{"formula": "B interstitial diffusion within the plane of the Σ5 (310)[001] symmetric tilt GB in CsCl-type RhAl", "xc": "PBEsol", "remark": "not checked against measurements", "E_segr vs the same defect in bulk RhAl (<0 = bound) [eV]": -4.56}